First-principles data

Compound & Symmetry & System & Method & Remark & Result \\
\hline
LaNiPO & P4/nmm & r2SCAN structure & DFT-PBEsol & - & product of bulk resistivity and electron mean free path for current along a, with constant mean free path 11.3 ×10⁻¹⁶ Ω m²; ρ₀λ product along c (constant mean free path approximation) 1510 ×10⁻¹⁶ Ω m²; constant-mean-free-path ρλ (harmonic mean over the three principal axes) 16.8 ×10⁻¹⁶ Ω m² \\
In$_3$La & Pm-3m, No. 221 & r²SCAN geometry & LAK & - & ρλ at constant λ 12.4 ×10⁻¹⁶ Ω m² \\
PbAgY & P-62m, No. 189 & r²SCAN geometry & LAK & - & product of bulk resistivity and electron mean free path for current along a, with constant mean free path 155 ×10⁻¹⁶ Ω m²; ρ₀λ product along c (constant mean free path approximation) 66.4 ×10⁻¹⁶ Ω m²; constant-mean-free-path ρλ (harmonic mean over the three principal axes) 107 ×10⁻¹⁶ Ω m² \\
ZnYGe & P6$_3$/mmc, No. 194 & r²SCAN geometry & DFT-PBEsol & - & product of bulk resistivity and electron mean free path for current along a, with constant mean free path 29.4 ×10⁻¹⁶ Ω m²; ρ₀λ product along c (constant mean free path approximation) 50.1 ×10⁻¹⁶ Ω m²; constant-mean-free-path ρλ (harmonic mean over the three principal axes) 34.1 ×10⁻¹⁶ Ω m² \\
NiCaGeH & P4/nmm, No. 129 & r²SCAN geometry & DFT-HSE06 & - & product of bulk resistivity and electron mean free path for current along a, with constant mean free path 10.9 ×10⁻¹⁶ Ω m²; ρ₀λ product along c (constant mean free path approximation) 213 ×10⁻¹⁶ Ω m²; constant-mean-free-path ρλ (harmonic mean over the three principal axes) 15.9 ×10⁻¹⁶ Ω m² \\
Ru$_8$La$_3$B$_6$ & Fmmm, No. 69 & structure optimized with r2SCAN, axes chosen so that c > b > a & DFT-r2SCAN & - & product of bulk resistivity and electron mean free path for current along a, with constant mean free path 11.3 ×10⁻¹⁶ Ω m²; product of bulk resistivity and electron mean free path for current along b, with constant mean free path 19.7 ×10⁻¹⁶ Ω m²; ρ₀λ product along c (constant mean free path approximation) 19.6 ×10⁻¹⁶ Ω m²; constant-mean-free-path ρλ (harmonic mean over the three principal axes) 15.7 ×10⁻¹⁶ Ω m² \\
Bi2Ta3S6 & P63/mcm & r2SCAN structure & LAK & - & product of bulk resistivity and electron mean free path for current along a, with constant mean free path 30.5 ×10⁻¹⁶ Ω m²; ρ₀λ product along c (constant mean free path approximation) 49.4 ×10⁻¹⁶ Ω m²; constant-mean-free-path ρλ (harmonic mean over the three principal axes) 35.0 ×10⁻¹⁶ Ω m² \\
MgCu2-type LaAl$_2$ & - & r²SCAN geometry & r²SCAN+SOC & - & ρλ at constant λ 16.6 ×10⁻¹⁶ Ω m² \\
Cu$_3$Mg$_2$Si & P6$_3$/mmc, No. 194 & r²SCAN geometry & LAK & - & product of bulk resistivity and electron mean free path for current along a, with constant mean free path 20.6 ×10⁻¹⁶ Ω m²; ρ₀λ product along c (constant mean free path approximation) 9.29 ×10⁻¹⁶ Ω m²; constant-mean-free-path ρλ (harmonic mean over the three principal axes) 14.6 ×10⁻¹⁶ Ω m² \\
tricopper phosphide & P-3m1, No. 164 & r²SCAN geometry & DFT-HSE06 & the lattice has imaginary phonons at 295 K in one or more functionals & product of bulk resistivity and electron mean free path for current along a, with constant mean free path 14.0 ×10⁻¹⁶ Ω m²; ρ₀λ product along c (constant mean free path approximation) 20.2 ×10⁻¹⁶ Ω m²; constant-mean-free-path ρλ (harmonic mean over the three principal axes) 15.6 ×10⁻¹⁶ Ω m² \\
KAu4Sn2 & I-4c2 & r2SCAN structure & r²SCAN+SOC & - & product of bulk resistivity and electron mean free path for current along a, with constant mean free path 23.4 ×10⁻¹⁶ Ω m²; ρ₀λ product along c (constant mean free path approximation) 13.9 ×10⁻¹⁶ Ω m²; constant-mean-free-path ρλ (harmonic mean over the three principal axes) 19.1 ×10⁻¹⁶ Ω m² \\
D1a Ni$_4$W & - & r²SCAN geometry & DFT-r2SCAN & - & product of bulk resistivity and electron mean free path for current along a, with constant mean free path 14.9 ×10⁻¹⁶ Ω m²; ρ₀λ product along c (constant mean free path approximation) 8.84 ×10⁻¹⁶ Ω m²; constant-mean-free-path ρλ (harmonic mean over the three principal axes) 12.1 ×10⁻¹⁶ Ω m² \\
NiZr$_2$P & P2$_1$/m, No. 11 & relaxed using the r2SCAN functional, b the shortest axis and c the longest & LAK & - & constant-mean-free-path ρλ (harmonic mean over the three principal axes) 19.1 ×10⁻¹⁶ Ω m² \\
AlRhLi$_2$ & F-43m, No. 216 & - & RPBE & not checked against measurements & ρλ at constant λ 9.94 ×10⁻¹⁶ Ω m² \\
A15 AlMo$_3$ & Pm-3n, No. 223 & r²SCAN geometry & r²SCAN+SOC & - & ρλ at constant λ 14.5 ×10⁻¹⁶ Ω m² \\
AlPtHf & P-62m, No. 189 & r²SCAN geometry & LAK & - & product of bulk resistivity and electron mean free path for current along a, with constant mean free path 25.3 ×10⁻¹⁶ Ω m²; ρ₀λ product along c (constant mean free path approximation) 9.09 ×10⁻¹⁶ Ω m²; constant-mean-free-path ρλ (harmonic mean over the three principal axes) 15.9 ×10⁻¹⁶ Ω m² \\
TiIrGe & Pnma & r2SCAN structure, axes b < a < c & LAK & - & product of bulk resistivity and electron mean free path for current along a, with constant mean free path 23.0 ×10⁻¹⁶ Ω m²; product of bulk resistivity and electron mean free path for current along b, with constant mean free path 18.9 ×10⁻¹⁶ Ω m²; ρ₀λ product along c (constant mean free path approximation) 12.7 ×10⁻¹⁶ Ω m²; constant-mean-free-path ρλ (harmonic mean over the three principal axes) 17.1 ×10⁻¹⁶ Ω m² \\
Cu$_4$RbS$_3$ & P4/mmm, No. 123 & r²SCAN geometry & DFT-PBEsol & - & product of bulk resistivity and electron mean free path for current along a, with constant mean free path 21.8 ×10⁻¹⁶ Ω m²; ρ₀λ product along c (constant mean free path approximation) 121 ×10⁻¹⁶ Ω m²; constant-mean-free-path ρλ (harmonic mean over the three principal axes) 30.0 ×10⁻¹⁶ Ω m² \\
C15 Be$_2$Nb & - & r²SCAN geometry & DFT-HSE06 & - & ρλ at constant λ 19.6 ×10⁻¹⁶ Ω m² \\
L12 Pd$_3$Ti & Pm-3m, No. 221 & r²SCAN geometry & DFT-HSE06 & - & ρλ at constant λ 31.6 ×10⁻¹⁶ Ω m² \\
B2 ruthenium monosilicide & - & - & TASK & not checked against measurements & ρλ at constant λ 19.8 ×10⁻¹⁶ Ω m² \\
Cr$_5$B$_3$ & I4/mcm, No. 140 & r²SCAN geometry & DFT-r2SCAN & - & product of bulk resistivity and electron mean free path for current along a, with constant mean free path 8.29 ×10⁻¹⁶ Ω m²; ρ₀λ product along c (constant mean free path approximation) 7.15 ×10⁻¹⁶ Ω m²; constant-mean-free-path ρλ (harmonic mean over the three principal axes) 7.87 ×10⁻¹⁶ Ω m² \\
YNiGe & Pnma & r2SCAN structure, axes b < a < c & LAK & - & product of bulk resistivity and electron mean free path for current along a, with constant mean free path 19.8 ×10⁻¹⁶ Ω m²; product of bulk resistivity and electron mean free path for current along b, with constant mean free path 11.0 ×10⁻¹⁶ Ω m²; ρ₀λ product along c (constant mean free path approximation) 22.4 ×10⁻¹⁶ Ω m²; constant-mean-free-path ρλ (harmonic mean over the three principal axes) 16.1 ×10⁻¹⁶ Ω m² \\
D019 SnMg$_3$ & - & r²SCAN geometry & DFT-PBEsol & - & product of bulk resistivity and electron mean free path for current along a, with constant mean free path 11.5 ×10⁻¹⁶ Ω m²; ρ₀λ product along c (constant mean free path approximation) 9.50 ×10⁻¹⁶ Ω m²; constant-mean-free-path ρλ (harmonic mean over the three principal axes) 10.7 ×10⁻¹⁶ Ω m² \\